| compound | system | theory | remark | r(Ir···C) of the scissile bond in the transition structure [Å] | absolute value of the transition-state imaginary frequency, frozen slab [1/cm] | net adsorbate charge at the transition state from Bader analysis [e] | change in forward activation energy on including zero-point energy [eV] |
|---|---|---|---|---|---|---|---|
| reaction Ir(EtCp)(cod)* → Ir(cod)* + (EtCp)* on Ir(111) precovered with 3.7 NH per nm² | 1.61 nm² cell, cod: 1,5-cyclooctadiene | rev-vdW-DF2 | the search may have missed a lower arrangement of the layer; the saddle is mainly another motion than the bond's breaking | 2.17 | 54 | 0.13 | -0.13 |
| the reaction Ir(cyclo[CH2CH2CHCHCH2CHCHCH])* → Ir* + cyclo[CH2CH2CHCHCH2CHCHCH]* on Al/Ir-terminated IrAl(110) | - | rev-vdW-DF2 | - | 2.91 | 43 | -1.47 | -0.16 |